formula, case, functional, remark, E_m(W_Mo–V_Mo) along [1̄11] [eV], E_m(W_Mo–V_Mo) along [11̄2] [eV]
W diffusion along the coincidence interface of Mo(110) with Ti-terminated TiN(111), "14:13 heterointerface supercell, azimuthal angle 0.8°, misfit strain of 0.2% and -2.7% accommodated in TiN", RPBE, the same calculation in r2SCAN missed its lab check; an idealized interface, 1.30, 1.30